Calculated properties

With RPBE//rev-vdW-DF2, we obtain for the reaction Mo((CH3)3CN)2(N(CH3)2)2* → Mo(CH3C(CH2)(CH3)N)((CH3)3CN)(N(CH3)2)2* + H* on Mo(110) precovered with 9.1 NH per nm² (1.75 nm² cell) (remark: the layer rearranges into a higher form than its reference, and a lower one may exist; getting through the layer probably has a higher barrier) an energy of the transition state relative to the gas-phase reactant of 3.98 eV. Calculations on an O atom (neighbours Ga at 1.89 Å (which has 4 O), Ga at 2.02 Å (5 O), In at 2.14 Å (5 O), In at 2.57 Å (5 O), In at 2.60 Å (6 O); 2.68 Å from the defect) at an O vacancy holding one H (charge -1; as H on metal; the missing O was bonded to 4 In; nearest metals In at 2.0 Å, In at 2.1 Å, In at 2.2 Å, In at 2.8 Å and Ga at 3.3 Å) in amorphous In-Ga oxide (In:Ga = 1:2) with LAK on r2SCAN geometries (remark: such values missed their lab check; a learned potential made the glass; metals trap two of the electrons, and in HSE06 such forms are almost never as stable as charge +1) yield a quadrupole coupling C_Q of ¹⁷O of 2.59 MHz and a field-gradient asymmetry η of 0.46. Calculations on GeCl(OH)2–OGeH3 + H2O (aqueous Ge–O cleavage, GeO2 cluster model) (in neat water with 3 additional explicit waters, associative route) with PBE0-D3(BJ)/SMD//B3LYP-D4 (remark: this method missed its lab check) yield a Gibbs energy of the product complex relative to the separated reactants (25 °C) of 10.2 kJ/mol. Calculations on the aqueous cleavage of the Si-O bond of Si(OSi(OH)3)(OH)2-OSi(OH)3 (a cluster model of SiO2) by HF (microsolvated by 3 extra waters, 1 mol/L etchant, associative route) with r2SCAN-D4/SMD//B3LYP-D4 (remark: this method missed its lab check) yield a Gibbs energy of the reactant complex relative to the separated reactants (25 °C) of -3.8 kJ/mol, a Gibbs energy of the first transition state relative to the separated reactants (Si-F forms, 25 °C) of 41.9 kJ/mol, a Gibbs energy of the first intermediate relative to the separated reactants (adduct, 25 °C) of 27.5 kJ/mol, a Gibbs energy of the second transition state relative to the separated reactants (H transfer, 25 °C) of 25.9 kJ/mol, a Gibbs energy of the second intermediate relative to the separated reactants (adduct, 25 °C) of 27.7 kJ/mol and a Gibbs energy of the third transition state relative to the separated reactants (Si-O breaks, 25 °C) of 30.0 kJ/mol.